{"formula": "bare TiN(100)", "case": "reaction MoO2Cl2 → MoO2Cl* + Cl* at a full inhibitor layer of iodoethane (bound by EtI → C2H5* + I*; 1.7 per nm²), 1.78 nm² cell, gas at 10 Pa", "xc": "transition-state theory on r²SCAN+rVV10", "remark": "not checked against measurements; with estimated vibrations", "activation energy of the reaction from the adsorbed state, from the local Arrhenius slope at 400 °C [eV]": 0.49, "log10 of the attempt frequency for reaction from the adsorbed state in s⁻¹ at 400 °C": 13.2, "common logarithm of the forward reaction rate coefficient (per second, from the adsorbed state) at 400 °C": 9.6, "base-10 logarithm of the reverse rate coefficient in s⁻¹ at 400 °C": 10.1, "log10 of the site-normalized forward reaction rate in s⁻¹ at 400 °C, treating the reaction as irreversible": 4.2}
{"formula": "amorphous SiO2 with 4.1 OH/nm²", "case": "reaction [C6H6O3P]* + Ru(tmm)(CO)3 → [C6H6O3P]Ru(tmm)(CO)2* + CO (Ru(tmm)(CO)3 = tricarbonyl(trimethylenemethane)ruthenium) at a full inhibitor layer of phenylphosphonic acid (bound by PhPO3H2 + OH* → PC6H6O3* + H2O; 3.4 per nm²), less one molecule per cell,, at a gas pressure of 10 Pa, in a 1.45 nm² simulation cell", "xc": "transition-state theory on rev-vdW-DF2//r²SCAN+rVV10", "remark": "not checked against measurements; an unconfirmed saddle; one patch of a glass that a learned potential made; the slab has a lower form; with estimated vibrations", "activation energy of the reaction from the adsorbed state, from the local Arrhenius slope at 250 °C [eV]": 1.74, "common logarithm of the forward reaction rate coefficient (per second, from the adsorbed state) at 250 °C": -3.6, "base-10 logarithm of the reverse rate coefficient in s⁻¹ at 250 °C": 9.4, "log10 of the reaction probability per impingement at T = 250 °C": -15.1}
{"formula": "clean (0001) facet of Ru", "case": "reaction Ru(EtCp)2 → C14H17Ru* + H* (by C-H scission; Ru(EtCp)2 = bis(ethylcyclopentadienyl)ruthenium) at a full inhibitor layer of FC6H4NH2 (bound by FC6H4NH2 → C6H5NF* + ½ H2; 2.5 per nm²), less one molecule per cell,, at a gas pressure of 10 Pa, in a 1.57 nm² simulation cell", "xc": "transition-state theory on optB88-vdW//r²SCAN+rVV10", "remark": "not checked against measurements; with estimated vibrations", "activation energy of the reaction from the adsorbed state, from the local Arrhenius slope at 250 °C [eV]": 0.51, "common logarithm of the forward reaction rate coefficient (per second, from the adsorbed state) at 250 °C": 7.9, "base-10 logarithm of the reverse rate coefficient in s⁻¹ at 250 °C": 7.5, "log10 of the reaction probability per impingement at T = 250 °C": -0.3}
{"formula": "clean (111) facet of Cu", "case": "reaction Ru(dmpd)2 → C14H21Ru* + H* (by C-H scission; Ru(dmpd)2 = bis(2,4-dimethylpentadienyl)ruthenium) at a full inhibitor layer of aniline (bound by aniline → C6H6N* + ½ H2; 5.4 per nm²), less one molecule per cell,, at a gas pressure of 10 Pa, in a 1.48 nm² simulation cell", "xc": "transition-state theory on rev-vdW-DF2//r²SCAN+rVV10", "remark": "not checked against measurements; with estimated vibrations", "activation energy of the reaction from the adsorbed state, from the local Arrhenius slope at 250 °C [eV]": 3.30, "common logarithm of the forward reaction rate coefficient (per second, from the adsorbed state) at 250 °C": -17.4, "log10 of the reaction probability per impingement at T = 250 °C": -32.5}
{"formula": "clean (110) facet of W", "case": "reaction HfCp(NMe2)3 → C11H22HfN3* + H* (by C-H scission; HfCp(NMe2)3 = (cyclopentadienyl)tris(dimethylamido)hafnium) at a full inhibitor layer of aniline (bound by aniline → C6H6N* + ½ H2; 2.7 per nm²), less one molecule per cell,, at a gas pressure of 10 Pa, in a 1.48 nm² simulation cell", "xc": "transition-state theory on optB88-vdW//r²SCAN+rVV10", "remark": "not checked against measurements; an unconfirmed saddle; its electronic state is in doubt; with estimated vibrations", "activation energy of the reaction from the adsorbed state, from the local Arrhenius slope at 250 °C [eV]": 0.32, "common logarithm of the forward reaction rate coefficient (per second, from the adsorbed state) at 250 °C": 5.1}
{"formula": "amorphous Si3N4 with 4.3 NH2 and 4.3 NH per nm²", "case": "reaction [C8H17O3P]H* + HfCp(NMe2)3 → [C8H17O3P]Hf(C5H5)(NMe2)2* + HNMe2 (HfCp(NMe2)3 = (cyclopentadienyl)tris(dimethylamido)hafnium) at a full inhibitor layer of octylphosphonic acid (bound by OctPO3H2 + NH2* → PC8H18O3* + NH3; 4.3 per nm²), less one molecule per cell,, 1.16 nm² cell, gas at 10 Pa", "xc": "transition-state theory on rev-vdW-DF2//r²SCAN+rVV10", "remark": "not checked against measurements; its edge-sharing tetrahedra may be unusually reactive; one patch of a glass that a learned potential made; the reference layer relaxed to a lower form; the slab has a lower form; with estimated vibrations", "activation energy of the reaction from the adsorbed state, from the local Arrhenius slope at 250 °C [eV]": 1.88, "common logarithm of the forward reaction rate coefficient (per second, from the adsorbed state) at 250 °C": -9.2, "base-10 logarithm of the reverse rate coefficient in s⁻¹ at 250 °C": -3.1, "k_B T² d ln k_des/dT for the gaseous product at 250 °C [eV]": 0.62, "log10 k_des (k_des in s⁻¹) for the gaseous product at 250 °C": 12.4, "log10 of the reaction probability per impingement at T = 250 °C": -23.3}
{"formula": "clean a-HfO2 surface", "case": "reaction [C6H5N]H* + Ru(EtCp)2 → [C6H5N]Ru(EtCp)* + EtCpH (Ru(EtCp)2 = bis(ethylcyclopentadienyl)ruthenium) at a full inhibitor layer of aniline (bound by aniline → C6H6N* + H*; 1.7 per nm²), at a gas pressure of 10 Pa, in a 1.19 nm² simulation cell", "xc": "transition-state theory on optB88-vdW//r²SCAN+rVV10", "remark": "not checked against measurements; crowded by its periodic images; one patch of a glass that a learned potential made; with estimated vibrations", "activation energy of the reaction from the adsorbed state, from the local Arrhenius slope at 250 °C [eV]": 3.12, "common logarithm of the forward reaction rate coefficient (per second, from the adsorbed state) at 250 °C": -16.2}
{"formula": "amorphous MoO3 with 4.1 OH per nm² (a model of molybdenum's native oxide)", "case": "reaction Ru(EtCp)2 → C14H17Ru* + H* (by C-H scission; Ru(EtCp)2 = bis(ethylcyclopentadienyl)ruthenium) at a full inhibitor layer of (dimethylamino)trimethylsilane (bound by SiMe3(NMe2) + H* → SiC3H9* + C2H7N; 2.7 per nm²), less one molecule per cell,, 1.46 nm² cell, gas at 10 Pa", "xc": "transition-state theory on HSE06-D3(BJ)//r²SCAN+rVV10", "remark": "not checked against measurements; a lower path may exist; a surface atom is drawn up, over an unknown barrier; from a constrained structure, not a true saddle; one patch of a glass that a learned potential made; with estimated vibrations", "activation energy of the reaction from the adsorbed state, from the local Arrhenius slope at 250 °C [eV]": 1.07, "common logarithm of the forward reaction rate coefficient (per second, from the adsorbed state) at 250 °C": 3.3, "base-10 logarithm of the reverse rate coefficient in s⁻¹ at 250 °C": 8.1, "log10 of the site-normalized forward reaction rate in s⁻¹ at 250 °C, treating the reaction as irreversible": -1.4}